tetragonal LiMgLaPd2 (I-4m2), uniaxially strained by -0.8% along [100]
functional: GGA-PBEsol
lowest zone-centre optic mode frequency (negative when imaginary): 81.25 1/cm

rhombohedral In7N2P5 (R3m)
functional: r²SCAN
lowest zone-centre optic mode frequency (negative when imaginary): 30.34 1/cm

rhombohedral KNaBa2Br6 (R3)
functional: GGA-PBEsol
lowest zone-centre optic mode frequency (negative when imaginary): 38.46 1/cm
relative permittivity ε_r (electronic contribution, averaged over directions): 2.884
directionally averaged long-wavelength refractive index: 1.698
birefringence n_∥ − n_⊥ relative to the optic axis: -0.010

HfTi2Ag3 (P4/mmm), on the lattice of HfTi2Zn3
functional: GGA-PBEsol
lowest zone-centre optic mode frequency (negative when imaginary): 89.41 1/cm

orthorhombic TiSi3C4 (Pmm2)
functional: r2SCAN+D3(BJ)-ATM
lowest zone-centre optic mode frequency (negative when imaginary): 203.5 1/cm
relative permittivity ε_r (electronic contribution, averaged over directions): 9.154
directionally averaged long-wavelength refractive index: 3.026

cubic germanium(IV) fluoride (GeF4) (I-43m)
functional: vdW-DF-cx
lowest zone-centre optic mode frequency (negative when imaginary): 112.4 1/cm

Pb5Se3Te2 (Immm), at 2 GPa
functional: GGA-PBEsol
lowest zone-centre optic mode frequency (negative when imaginary): 18.13 1/cm

orthorhombic In3GaAs4 (Amm2)
functional: r²SCAN
lowest zone-centre optic mode frequency (negative when imaginary): 44.56 1/cm
directionally averaged lattice thermal conductivity κ_L at 300 K: 16.86 W/m-K
κ_l,avg (300 K, no isotope scattering): 16.90 W/m-K
observed: Ga0.25In0.75As (alloy, F-43m): thermal conductivity 0.08 W/(cm K) (polycrystal, 300 K)

orthorhombic In4As3Bi (Amm2)
functional: r²SCAN
lowest zone-centre optic mode frequency (negative when imaginary): 25.15 1/cm

anticotunnite lithium sulphide, biaxial ε_∥ = -1%, (100) plane
functional: GGA-PBEsol
lowest zone-centre optic mode frequency (negative when imaginary): 97.45 1/cm
relative permittivity ε_r (electronic contribution, averaged over directions): 4.588
directionally averaged long-wavelength refractive index: 2.142

CdHgZn3Se5 (Imm2)
functional: Stillinger-Weber (force field)
lowest zone-centre optic mode frequency (negative when imaginary): 42.30 1/cm

tetragonal SrMgAgSi2 (I-4m2)
functional: HSE
lowest zone-centre optic mode frequency (negative when imaginary): 100.1 1/cm

tetragonal Ta2CuAl (I4/mmm)
functional: GGA-PBEsol
lowest zone-centre optic mode frequency (negative when imaginary): 113.4 1/cm

tetragonal BaGe3Si (I4mm)
functional: PET-MAD-S 1.6 (machine-learned potential)
remark: doubtful: it relaxed to a cell whose proportions differ from the given one's by over 8%
lowest zone-centre optic mode frequency (negative when imaginary): 79.23 1/cm

C15 TaV2 (Fd-3m), biaxial ε_∥ = -0.8%, (111) plane
functional: HISS
lowest zone-centre optic mode frequency (negative when imaginary): -57.49 1/cm

orthorhombic zinc silicate (Zn2SiO4) (Cmmm)
functional: GGA-PBEsol
lowest zone-centre optic mode frequency (negative when imaginary): 102.3 1/cm

tetragonal MnPbAl2 (I4/mmm)
functional: r²SCAN
remark: doubtful
lowest zone-centre optic mode frequency (negative when imaginary): 43.19 1/cm

orthorhombic Pb3Sn2Se5 (Immm)
functional: GGA-PBEsol
lowest zone-centre optic mode frequency (negative when imaginary): 18.13 1/cm

tetragonal Li2TlPO4 (I-42m), uniaxial strain ∥ [100]: -1.5%, transverse dimensions constant
functional: r²SCAN
lowest zone-centre optic mode frequency (negative when imaginary): 53.01 1/cm

rhombohedral In6NP4As (R3), biaxial ε_∥ = -2%, (0001) plane
functional: r²SCAN
lowest zone-centre optic mode frequency (negative when imaginary): 52.67 1/cm

tau-manganese aluminum
functional: rev-vdW-DF2
lowest zone-centre optic mode frequency (negative when imaginary): 287.3 1/cm

tetragonal Cs2SeI4 (I4/mmm), biaxial ε_∥ = -3%, (001) plane
functional: r²SCAN
lowest zone-centre optic mode frequency (negative when imaginary): 12.39 1/cm
relative permittivity ε_r (electronic contribution, averaged over directions): 3.808
directionally averaged long-wavelength refractive index: 1.952

tetragonal Cd4MgSe5 (I-4m2)
functional: PET-OMAD-S (machine-learned potential)
lowest zone-centre optic mode frequency (negative when imaginary): 32.73 1/cm

PtNiTe4 (C2/m)
functional: rVV10
lowest zone-centre optic mode frequency (negative when imaginary): 50.57 1/cm

monoclinic titania (TiO2) (C2/m), at the lattice parameters of ZrO2
functional: r²SCAN
lowest zone-centre optic mode frequency (negative when imaginary): -301.3 1/cm
relative permittivity ε_r (electronic contribution, averaged over directions): 5.641
directionally averaged long-wavelength refractive index: 2.375
observed: unstrained TiO2 (phase not stated): refractive index 2.58; unstrained TiO2 (rutile, P42/mnm): electronic permittivity 7.33 (low temperature)

monoclinic Zn5HgO6 (C2/m)
functional: SevenNet-l3i5 (machine-learned potential)
lowest zone-centre optic mode frequency (negative when imaginary): -66.26 1/cm

pyrochlore Lu2Ti2O7 (Fd-3m), +0.5% biaxial strain in the (001) plane
functional: GGA-PBEsol
lowest zone-centre optic mode frequency (negative when imaginary): -42.75 1/cm
relative permittivity ε_r (electronic contribution, averaged over directions): 6.094
directionally averaged long-wavelength refractive index: 2.469
birefringence n_∥ − n_⊥ relative to the optic axis: -0.007

TiRuAl2 (F-43m), at 8 GPa
functional: HSE
lowest zone-centre optic mode frequency (negative when imaginary): 216.8 1/cm

trigonal MgCd3S4 (P3m1), uniaxially strained by +3% along [0001]
functional: r²SCAN
lowest zone-centre optic mode frequency (negative when imaginary): 36.01 1/cm
relative permittivity ε_r (electronic contribution, averaged over directions): 4.948
directionally averaged long-wavelength refractive index: 2.224

tetragonal CsRbK2OI2 (I4mm)
functional: r2SCAN+D3(BJ)
lowest zone-centre optic mode frequency (negative when imaginary): 33.57 1/cm
relative permittivity ε_r (electronic contribution, averaged over directions): 2.882
directionally averaged long-wavelength refractive index: 1.698

monoclinic La4AlGa3 (Cm), biaxial ε_∥ = +1%, (001) plane
functional: r²SCAN
lowest zone-centre optic mode frequency (negative when imaginary): 66.84 1/cm

trigonal Hg6S5Se (P3m1)
functional: Stillinger-Weber (force field)
lowest zone-centre optic mode frequency (negative when imaginary): 25.41 1/cm